{"compound": "tetragonal Sc2CuAu", "space_group": "P4/mmm, No. 123", "method": "r2SCAN", "D(EF) with spin-orbit interaction [per eV per atom]": 0.65}